When an N atom (in C8H19N2Si; bonded to C and Si, and to Si of the surface; N-C 1.49 Å, N-Si 1.75 Å, N-surface Si 1.71 Å) of reacted SiH2(NHtBu)2 (split into C8H19N2Si (on N and Si), H (on Si) and 2 × H (on N)) on beta-Si<sub>3</sub>N<sub>4</sub> (0001) (clean surface) (at a coverage of 0.67/nm²) is calculated with r2SCAN+rVV10 (remark: the surface is metastable, as it has a lower form; other products may be lower), the height relative to the topmost heavy atom of the surface before adsorption is 1.3 Å.

When an F atom (in F5W; bonded to W; F-W 1.83 Å; one of 2 alike) of the adsorbed product of the step WF6 → WF5* + F* on Ru(0001) surface with a 1/4 ML p(2×2) oxygen adlayer in hcp hollow sites (at a coverage of 0.99/nm²) is calculated with r2SCAN+rVV10 (remark: the product may have lower forms), the height relative to the topmost heavy atom of the surface before adsorption is 3.2 Å.

When an F atom (in F3S; bonded to S, and to Zr of the surface; F-S 1.86 Å, F-surface Zr 2.29 Å) of reacted SF4 (split into F3S (on O and Zr) and F (on Zr)) on clean monoclinic ZrO<sub>2</sub>(-111) surface (at a coverage of 0.75/nm²) is calculated with r2SCAN+rVV10 (remark: other products may be lower), the height relative to the topmost heavy atom of the surface before adsorption is 1.1 Å.

When an F atom (in F5W; bonded to W; F-W 1.88 Å) of the adsorbed product of the step WF6 → WF5* + F* on pristine Al(111) (at a coverage of 0.91/nm²) is calculated with r2SCAN+rVV10 (remark: the product may have lower forms), the height relative to the topmost heavy atom of the surface before adsorption is 2.6 Å.